First-principles data

crystal & case & functional & distance between Pt and its nearest neighbor S in the 0 charge state [Å] & Pt off-site displacement, q = 0 [Å] & distance between Pt and its nearest neighbor S in the -1 charge state [Å] & Pt off-site displacement, q = -1 [Å] \\
\hline
CdI2-type HfS$_{2}$ & Pt$_{Hf}$ center & HSE & 2.42 & 0.00 & 2.41 & 0.00 \\